## clean (100) surface of silicon with p(2×2) ordering of buckled dimers, surface Si atom (bonded to 3 Si, and to Ti of the adsorbate; 0.4 Å below the adsorbate-free surface's top heavy atom) beside intact adsorbed TiI4, coverage = 0.85/nm2
PBEsol ΔSCF on r²SCAN+rVV10 geometries results
remark: its lab check passed, but had no case like this; at best metastable, as a reacted form is lower; less sure, as electrons probably drifted into a level that the hole pulls down
core-level Si 2p3/2 binding energy (from the vacuum level of the adsorbate-free surface, calibrated to one measured line): 104.07 eV
core-level Si 2p3/2 binding-energy shift (relative to the substrate's own line): -0.27 eV